DFT-LDA run on Au2Ag3In2 (C2/m), Cu substituting for Ag (next to 5 Ag, 4 Au and 3 In), 1 in 12 finished: N(E) within ~0.4 eV of EF = 0.261 states/eV per atom
r²SCAN+SOC run on monoclinic Sc6SiS5 (C2/m), In-for-Si substitution, substituted fraction x = 1/4 finished: N(E) within ~0.4 eV of EF = 0.432 states/eV per atom
DFT (r2SCAN) run on orthorhombic AlZn2Ca5 (Fmmm), neutral Zn-on-Al antisite, 32-atom simulation cell finished: N(E) within ~0.4 eV of EF = 0.791 states/eV per atom
r²SCAN+SOC run on monoclinic Pt3Mo8W (P2/m), neutral vacant Pt site (next to 12 Mo), 24-atom simulation cell finished: N(E) within ~0.4 eV of EF = 0.866 states/eV per atom
DFT (r2SCAN) run on tetragonal NbTi2Ge2 (P4/mbm), neutral Nb-on-Ti antisite, 40-atom simulation cell finished: N(E) within ~0.4 eV of EF = 0.480 states/eV per atom
hybrid DFT (HSE06) run on cubic IrGe2 (Fm-3m) finished: N(E) within ~0.4 eV of EF = 0.363 states/eV per atom
TM run on ScFe4Ga4Al4 (I4/mmm), Tl substituting for Al, 25% Tl finished: N(E) within ~0.4 eV of EF = 0.530 states/eV per atom, electron spin polarization in an energy window around EF = -30.45 %, total spin moment per cell = 5.851 μ_B, maximum local spin moment = 1.584 μ_B
AM05 run on cubic InCu4Pd (F-43m), Ga-for-In substitution, substituted fraction x = 1/4 finished: N(E) within ~0.4 eV of EF = 0.374 states/eV per atom